Computed values

## BaCo2F6 [P-31m], Fe substituting for Co, 1 in 6
DFT-PBEsol results
calculated HOMO-LUMO energy gap ΔEHL: 0.000 eV

## Ba₂HgIn [Immm]
MACE-MPA-0 (machine-learned potential) results
bulk modulus B: 26 GPa

## KNiAu₃C₆N₆ [P312], neutral interstitial hydrogen, 34 atoms/cell
DD-r2SCANH results
remark: doubtful
calculated maximum bandgap in the neighbourhood of the Fermi energy: 1.251 eV

## Ni₆Ge₂Si [P6̄2m], (101̄0) facet, 16.7 Å thick layer
DFT (LDA) results
DOS near EF (about ±0.2 eV): 0.472 states/eV per atom

## stannite copper cadmium germanium selenide [I4̄2m]
HISS results
calculated HOMO-LUMO energy gap ΔEHL: 1.467 eV

## MgRh2NiN [P4/mmm], neutral Ni vacancy, 30-atom cell, from the pure elements
hybrid DFT (HSE06) results
remark: doubtful: it includes the strain energy of another functional's geometry
defect formation energy: 0.63 eV

## Hf₆C₅ [R3̄m], neutral hafnium vacancy defect (site 1 of 3), 33 atoms/cell
hybrid DFT (HSE06) results
DOS near EF (about ±0.4 eV): 0.259 states/eV per atom

## Ti₅Si₃O [P6₃/mcm], neutral silicon vacancy defect, 36 atoms per supercell, pure elements as reference
DFT-PBEsol results
defect formation energy: 3.54 eV

## InAl3P2SbAs [Cm]
PET-MAD-S 1.6 (machine-learned potential) results
bulk modulus B: 65 GPa

## WRh₂ [I4₁/amd], (001) facet, 17.2 Å thick layer
r2SCAN+SOC results
surface energy: 3.31 J/m²

## Zn₂GeTe₄ [I4̄2m]
HSEsol results
calculated minimum vertical band gap: 1.732 eV

## ordered HgSe₀.₅Te₀.₅ [Pmn2₁], (010) facet, 9.0 Å thick layer
HSE12s results
E_vac − E_CBM: 4.33 eV

## Ba₂Cu₂SO₃ [Fmmm]
hybrid DFT (HSE06) results
calculated band-gap energy: 0.00 eV

## V3Ru2Ga2 [R-3m], (10-11) surface, 10.7 Å film
DFT (LDA) results
WF: 4.83 eV

## Ba₃Sn₂O₇ [I4/mmm], chromium-on-tin substitution, sublattice concentration 1/4
hybrid DFT (HSE06) results
remark: doubtful
calculated maximum bandgap in the neighbourhood of the Fermi energy: 2.239 eV

## Ge₆C [C2/m], arsenic-on-germanium substitution (site 5 of 6), sublattice concentration 1/24
DFT (r2SCAN) results
ΔE_sub: 0.22 eV

## Ac2S2Te [P-3m1], (11-20) surface, 4.8 Å film
hybrid DFT (HSE06) results
mean distance to the closest neighbouring atom: 2.893 angstrom
slab thickness d between the centres of the outermost atoms: 2.747 angstrom
minimum atomic pair distance r_min: 2.787 angstrom

## PdAuAg [C2], (100) surface, 9.2 Å film
optB88-vdW results
WF: 5.23 eV

## BeZn₃SeTe₃ [Cm]
DFT-PBEsol results
lowest optical phonon frequency at Γ (imaginary shown as negative): 41.24 cm^-1

## Fe₃Ge [Fm3̄m], (110) facet, 4.0 Å thick layer
DFT (r2SCAN) results
total magnetic moment per atom: 2.09 μB per atom

## InAlPAs [Cm], (010) surface, 6.1 Å film
PET-OMAD-S (machine-learned potential) results
surface energy: 0.76 J/m²

## Mg8Pd2Sn3 [Cmmm], (100) surface, 4.3 Å film
optB86b-vdW results
DOS near EF (about ±0.2 eV): 0.337 states/eV per atom

## SrAgZn2In [Imm2], (100) surface, 6.5 Å film
optPBE-vdW results
WF: 3.59 eV

## ordered Sc₀.₆Ga₀.₄N, (001)-oriented slab, ~8 Å slab cut parallel to {110} of the cubic parent structure, with P occupying the outermost N sites
hybrid DFT (HSE06) results
remark: doubtful: this k-mesh is coarse for a metal
WF: 4.42 eV